Q: What does r2SCAN+rVV10 give for the reaction Si-C + H2O → Si-OH + H-C of one molecule with one Si-C bond in a-SiCN:H (21 at.% H, Si46N32C26H28) (product state for one representative 1.9 Å Si–C bond, attacked Si initially coordinated by 2 N and 2 C, leaving C by 2 H and 2 Si at 107°, 110° and 112° to that bond) (remark: the glass is a bond-switching model)?
A: The distance from the attacked Si to the leaving C is 3.32 Å, the distance from the attacked Si to the molecule's O is 1.63 Å, the distance from the molecule's O to the transferred H is 2.02 Å and the distance from the leaving C to the transferred H is 1.08 Å.

Task: estimate the r2SCAN+rVV10 result for the reaction Si-CH3 + CH3OH → Si-OCH3 + CH4 of one molecule with one Si-CH3 bond in hydrogenated amorphous silicon carbonitride (SiCN:H) with 39% H (modelled as Si36N22C28H54) (at one 1.86 Å bond picked for a low product, with the attacked Si bonded to 1 H, 2 N and 1 C, and the leaving C to 3 H and 1 Si at angles of 105°, 107° and 120° to the bond, with the molecule beside it, before it reacts) (remark: the glass is a bond-switching model).
Answer: distance from the attacked Si to the leaving C 1.85 Å, distance from the attacked Si to the molecule's O 4.42 Å, distance from the molecule's O to the transferred H 0.98 Å and distance from the leaving C to the transferred H 3.34 Å

Task: estimate the r2SCAN+rVV10 result for the reaction Si-C + H2O → Si-OH + H-C of one molecule with one Si-C bond in non-crystalline SiC hydrogenated to 42 at.% H (cell formula Si40C44H60) (at one 1.9 Å bond picked as typical, with the attacked Si bonded to 4 C, and the leaving C to 2 H and 2 Si at angles of 106°, 108° and 109° to the bond, with the molecule beside it, before it reacts) (remark: the glass is a bond-switching model).
Answer: distance from the attacked Si to the leaving C 1.89 Å, distance from the attacked Si to the molecule's O 5.68 Å, distance from the molecule's O to the transferred H 0.97 Å and distance from the leaving C to the transferred H 5.06 Å

Q: What does r2SCAN+rVV10 give for the reaction Si-CH3 + H2 → Si-H + CH4 of one molecule with one Si-CH3 bond in methyl-terminated OSG (SiCOH) with Me/Si ≈ 0.67 (Si27C18O45H54 cell) (pre-reactive complex, one typical scissile bond (1.83 Å), attack at Si bearing 3 O and 1 C, leaving-group C attached to 3 H and 1 Si at 109°, 111° and 112° to the scissile bond) (remark: the glass is a bond-switching model)?
A: The distance from the attacked Si to the leaving C is 1.83 Å, the distance from the attacked Si to the molecule's attacking H is 5.96 Å, the distance from the molecule's attacking H to the transferred H is 0.74 Å and the distance from the leaving C to the transferred H is 5.06 Å.